DFT results

When MgKBO3 [P213] is calculated with DFT (r2SCAN), the distance to the convex hull is 1 meV per atom, the cohesive energy of the solid is 5.51 eV atom⁻¹ and the ρ is 2.57 g/cc. In the lab, it shows a density of 2.543 g/cm³ (powder, X-ray density, X-ray diffraction).